orthorhombic Li₄CuNCl₂ (Immm) by PBEsol (remark: without LO-TO splitting) -> ω_max(Γ) 818 1/cm
monoclinic calcium tantalum oxide (CaTa₂O₆) (C2/m) by MACE-MPA-0+D3(BJ) (machine-learned potential) (remark: without LO-TO splitting) -> ω_max(Γ) 821 1/cm
rhombohedral intermetallic Ta₂W₅ (R3̄m) by PBEsol (remark: without LO-TO splitting) -> ω_max(Γ) 204 1/cm
tetragonal Rb₂ZrCl₄Br₂ (I4/m) by PET-MAD-S 1.6+D3(BJ) (machine-learned potential) (remark: without LO-TO splitting) -> ω_max(Γ) 311 1/cm
monoclinic Rb₂ZnAsH (P2₁/m) by PET-OMat-S (machine-learned potential) (remark: without LO-TO splitting) -> ω_max(Γ) 1225 1/cm
tetragonal In₂Ga₂BAs₅ (I4̄m2) by PBEsol (remark: without LO-TO splitting) -> ω_max(Γ) 509 1/cm
tetragonal intermetallic TaCoNi₂ (I4̄m2) by EAM (force field) (remark: without LO-TO splitting) -> ω_max(Γ) 289 1/cm
tetragonal ordered MgIn₀.₈Al₀.₂ (P4/mmm) by PET-OMat-S (machine-learned potential) (remark: without LO-TO splitting) -> ω_max(Γ) 245 1/cm